Calculated properties

HCHO adsorbed on Ru(0001) precovered with 0.6 cymene per nm², 1.59 nm² cell, cymene: p-cymene by optB88-vdW//rev-vdW-DF2 (remark: the same calculation in rev-vdW-DF2 missed its lab check on clean surfaces; the clean surface's cell may differ in width) -> adsorption energy difference from the bare surface (positive if weaker) -0.08 eV
tetragonal (P42/nmc) Hf<sub>0.75</sub>Zr<sub>0.25</sub>O<sub>2</sub>:Mg with Mg at a cation-site fraction of 3.12% and compensating V_O at an O-site fraction of 1.56%, 0 GPa, Hf<sub>23</sub>Zr<sub>8</sub>MgO<sub>63</sub> quasirandom supercell, single configuration by HSE06 (remark: the same calculation in r2SCAN+rVV10 missed its lab check; functionals disagree widely) -> one third of the trace of the static dielectric tensor at fixed strain 78.9, smallest principal static relative permittivity, strain-clamped 19.1, intermediate principal clamped static permittivity ε^S 94.1, greatest principal value of the static relative permittivity tensor at zero strain change 123.7
gaseous Ge(NMe2), name: (dimethylamido)germanium by binary-encounter-Bethe (BEB) theory on G0W0 levels//ωB97X-D3(BJ) (remark: this method missed its lab check) -> maximum of the total ionization cross section σ<sub>ion</sub>(E) for electron collisions 12.8 Å²
antipolar orthorhombic (Pbca) HfO2 with Al on 6.25% of the cation sites and H on 3.12% of the anion sites, stress-free, one quasi-random Hf30Al2O62H2 cell by r2SCAN (remark: not checked against measurements) -> energy relative to the polar orthorhombic Pca2_1 phase 5.1 meV per formula unit
diffusion of the substitutional Ti–Rh-vacancy pair along the Σ3 (111)[1-10] STGB of CsCl-type RhAl by r2SCAN (remark: not checked against measurements; a path might leave an antisite behind; not relaxed in its magnetic state) -> barrier height for diffusive migration along [1-10] 2.39 eV, barrier height for diffusive migration along [11-2] 2.39 eV, excess migration barrier over bulk for the easiest direction -1.42 eV, migration barrier in the easiest direction minus the bulk's, plus the segregation energy -3.17 eV
Si(111), with one OH on each top Si atom, surface Si atom (bonded to 3 Si, and to C of the adsorbate; 1.6 Å below the adsorbate-free surface's top heavy atom) beside reacted InMe3 (split into C2H7InO (with OH from the slab, with no bond to the surface) and CH3 (on Si)), coverage 0.87 per nm² by r²SCAN on r²SCAN+rVV10 geometries (remark: an idealized termination; other products may be lower) -> ground-state partial charge on Si from Bader analysis 0.79 e, QTAIM charge of Si in the presence of the core hole, including the hole's charge -0.74 e
the aqueous cleavage of the Si-Ge bond of Si(OH)3-Ge(GeH3)3 (a cluster model of SiGe) by HF2⁻, 3 further explicit waters, etchant at 1 mol/L, associative path by r²SCAN-D4/SMD//B3LYP-D4 (remark: this method missed its lab check) -> free energy of the pre-reaction complex with respect to the isolated reactants at 25 °C -6.1 kJ/mol, Gibbs free energy change at 25 °C from the separated reactants to transition state 1 (Si-F bond-forming step) 49.1 kJ/mol, free energy of intermediate 1 (adduct) at 25 °C with respect to the separated reactants 21.7 kJ/mol, ΔG of TS2 vs. separated reactants (Si–Ge cleavage, 25 °C) 17.9 kJ/mol, ΔG(IM2) relative to isolated reactants (bond cleaved, new group on central atom, T = 25 °C) -21.8 kJ/mol, Gibbs energy ΔG of transition state 3 (involving 3 hydrogen transfers) at 25 °C referenced to the reactants at infinite separation -4.3 kJ/mol
Hf(NMe2)4 adsorbed on diamond(111), with one H on each top C atom, coverage 1.14 per nm², intact by r²SCAN+rVV10 -> d<sub>min</sub>(H_ads···H_surf), nonbonded 2.23 Å, largest Hf-N bond length change upon adsorption 0.016 Å
interstitial Cl inside the layer in free-standing monolayer ZrNCl (β) by HSE06 (remark: the same atoms are lower as another defect; not checked against measurements) -> E<sub>form</sub> (neutral, from Cl<sub>2</sub> gas) 4.77 eV
Nb<sub>2</sub>N in P-31m, Ir dissolved, chemical potentials bounded by the elemental phases or spontaneous vacancy formation, competing compounds not considered by RPBE on r²SCAN geometries (remark: not checked against measurements; a lower, disordered structure isn't counted; this route is in doubt) -> Q<sub>int</sub> (equilibrium, Nb-rich, from the most stable site) 3.90 eV, Q<sub>int</sub> (equilibrium, N-rich, from the most stable site) 5.12 eV
hexagonal GaN, Sn<sub>Ga</sub>–Fe<sub>Ga</sub>, lowest-energy configuration for each charge state by r2SCAN (remark: not checked against measurements) -> relaxation volume in charge state 0 9.5 Å^3, formation energy sensitivity to equibiaxial tensile strain in the (001) plane for the defect with charge 0, ∂E<sub>form</sub>/∂ε -192 meV/%, strain sensitivity of the defect formation energy under [100] uniaxial tensile stress, signed minimum over orientations (q = 0) -70 meV/%, strain derivative of the defect formation energy for uniaxial stress along [100] (tensile strain positive), charge state 0, maximum over defect orientations -63 meV/%
monoclinic Ga<sub>2</sub>O<sub>3</sub>, Li<sub>Ga</sub>–Fe<sub>Ga</sub>, charge 0, spin 5/2, on the Ga site with 4 O at a mean 1.84 Å and the Ga site with 6 O at a mean 2.00 Å, about C1 symmetry, nucleus: O with 2 Ga at 1.83 to 1.98 Å and 1 Fe at 1.94 Å, 1.94 Å from the atom with the most spin by HSE06 -> isotropic part of the ¹⁷O hyperfine tensor -12.9 MHz, anisotropic ¹⁷O hyperfine coupling constant b (A∥ = a + 2b) -1.89 MHz, e²qQ/h for ¹⁷O 5.15 MHz, asymmetry of the EFG tensor 0.45, integrated spin magnetization in the atom's Voronoi volume 0.117 electrons, integrated s spin density inside the atomic PAW sphere 0.008 electrons
the gas-phase dissociation Ge(hmds)(OH) → Ge(hmds) + OH, hmds: bis(trimethylsilyl)amido by ωB97M-V//ωB97X-D3(BJ) (remark: not checked against measurements) -> dissociation energy at 0 K 4.38 eV
bare Mo(110), band of the Mo-F stretch of F bonded to Mo and W (4 modes per cell) at the reacting site before the step WF5* → WF4* + F* (earlier: WF6 dissociates at its bond to F), 1.1 nm² cell by PBEsol -> d<sub>avg</sub> of the bonds involved in the stretching mode 2.189 Å
α-cristobalite SiO2(101) with 4.9 F per nm², ligand transfer F* + CF3COOH → CF3COO* + HF, which hands CF3COO to a top Si atom (originally bonded to 3 O and 1 F), 1.63 nm² cell by transition-state theory on ωB97M-V//r²SCAN+rVV10 (remark: r2SCAN+rVV10 missed its lab check on barriers) -> log10 of the pseudo-first-order rate constant in s⁻¹ per free site, from the gas at 1 Torr and 150 °C -9.2, log10 of the pseudo-first-order rate constant in s⁻¹ per free site, from the gas at 1 Torr and 250 °C -7.4, log10 of the pseudo-first-order rate constant in s⁻¹ per free site, from the gas at 1 Torr and 350 °C -6.2, base-10 logarithm of the forward rate constant in s⁻¹ at 150 °C, with the adsorbed state as the initial state -2.7, base-10 logarithm of the forward rate constant in s⁻¹ at 250 °C, with the adsorbed state as the initial state 0.0, base-10 logarithm of the forward rate constant in s⁻¹ at 350 °C, with the adsorbed state as the initial state 1.9
PtAl2 in Fm-3m, Ge on Pt's site by r2SCAN -> q<sub>Bader</sub>(Ge) -2.77 e, local magnetic moment on Ge 0 μB, trace of the relaxation volume tensor 2.7 Å^3, minimum Ge-Al distance 2.63 Å
tetragonal (P42/nmc) ZrO<sub>2</sub>:Zn with Zn at a cation-site fraction of 3.12% and compensating V_O at an O-site fraction of 1.56%, epitaxially strained to the (001) plane of the polar phase at -2% biaxial strain, in its own lowest-energy orientation, single Zr<sub>31</sub>ZnO<sub>63</sub> SQS by HSE06 on r²SCAN+rVV10 geometries (remark: not checked against measurements) -> energy of the highest filled state with respect to the polar Pca2_1 film's, with the anions as the alignment reference -0.11 eV, conduction-band offset relative to the polar Pca21 film (anion-aligned) 0.29 eV
a-InGaZnO (In:Ga:Zn = 2:3:1), O atom (neighbours Ga at 1.83 Å (which has 4 O), Ga at 1.87 Å (4 O), In at 2.00 Å (5 O)), non-defective cell, melt-quench realization 4, spectrum broadened by 1 eV, photon energies calibrated using the experimental ZnO peak by r²SCAN with a full core hole (remark: such values missed their lab check; a learned potential made the glass) -> O K-edge absorption threshold (taken at a cross-section of 0.25 Mb) 532.67 eV, center of gravity of the O K-edge absorption from 528 to 548 eV 538.92 eV, O K-edge XANES peak energy (peak 1 of 4) 535.2 eV, absorption peak position E<sub>peak</sub> at the O K edge (peak 2 of 4) 536.5 eV, O K-edge XANES peak position (peak 3 of 4) 540.4 eV, oxygen K-edge absorption peak energy (4th of 4 peaks) 543.3 eV
3C-SiC, Au<sub>Si</sub>, spin-polarized, total moment 2 μB at charge state -1 and 1 μB at charge state -2 by HSE06 + one-dimensional multiphonon theory (remark: the spin is unsure; such values missed their lab check badly, and real capture can be far faster) -> σ<sub>n</sub> (direct multiphonon, 300 K, q = -1) 2.7e-17 cm², σ<sub>n</sub> (direct multiphonon, 150 K, q = -1) 6.6e-18 cm², σ<sub>n</sub> (direct multiphonon, 450 K, q = -1) 5.3e-17 cm², direct multiphonon rate coefficient for electron capture at room temperature into the defect with initial charge q = -1 5.5e-10 cm³/s, E<sub>σ</sub> for electron capture near 300 K, initial charge state q = -1 0.05 eV
a-InGaZnO (In:Ga:Zn = 5:1:6), In atom (bonded to 5 O; 3.00 Å from the defect) at interstitial H (charge +1; as a hydroxyl; nearest metals Zn at 2.4 Å, Zn at 2.4 Å, In at 2.6 Å, Ga at 2.7 Å and In at 2.9 Å) by r2SCAN (remark: such values missed their lab check, which had only other elements; a learned potential made the glass) -> quadrupole coupling constant C_Q of ¹¹⁵In 198 MHz, asymmetry η<sub>Q</sub> of the quadrupole coupling tensor 0.71
gas-phase dissociative electron attachment e⁻ + AlMe2(dmae) → AlMe(dmae)⁻ + CH3, dmae: 2-dimethylaminoethoxo by CCSD(T)//ωB97X-D3(BJ) (remark: not checked against measurements) -> thermochemical threshold E<sub>th</sub>(0 K) 3.30 eV
aqueous oxidation of the SiF-Si back bond at a corner site of an H-capped Si10 cluster modelling silicon (111), by HO<sub>2</sub>⁻, stepwise oxidation mechanism, 3 additional explicit waters, etchant concentration 1 mol/L by LC-ωPBE-D3(BJ)/SMD//B3LYP-D4 (remark: this method missed its lab check; no saddle was found, so a constrained structure stands in for it) -> Gibbs free energy change at 25 °C from the separated reactants to transition state 1 (Si-O bond-forming step) 42.8 kJ/mol
V adatom on freestanding 1H-MoS<sub>2</sub> (monolayer) with one Mo atom substituted by Re by r²SCAN+rVV10 (remark: this method missed its lab check; a lower state that displaces an atom of the sheet isn't counted) -> E<sub>ads</sub> at the most favorable site, referenced to the isolated atom, positive for binding 3.31 eV, lowest-energy-site energy with respect to bulk vanadium 1.60 eV, energy relative to an adatom on the pristine sheet at its deepest site -0.87 eV
Pca2_1 Hf<sub>0.5</sub>Zr<sub>0.5</sub>O<sub>2</sub>(001) ferroelectric capacitor with Si-terminated WSi<sub>2</sub>(001) electrodes under short-circuit boundary conditions, 8 cation planes thick, ordered alloy, tetragonal WSi2 strained to fit the film, abrupt single-domain model, polarization counted from cubic fluorite by TASK on r²SCAN+rVV10 geometries (remark: the same calculation in r2SCAN+rVV10 missed its lab check; includes any change in the interface's bonding) -> electron barrier change ΔΦ<sub>n</sub> upon polarization switching (away from the electrode minus toward it) -1.02 eV